Simulation summary

r2SCAN run on CsSrBiBr6 in P-31c finished: hole mass (harmonic mean over directions) = 7.355 m_e
HSE06+BSE run on C₅H₁₂O₄ in I-4, No. 82, at 6 gigapascals finished: binding energy of the lowest direct exciton = 1.139 eV, energy of the lowest bright exciton = 6.083 eV, refractive index at 589 nm with excitons = 1.703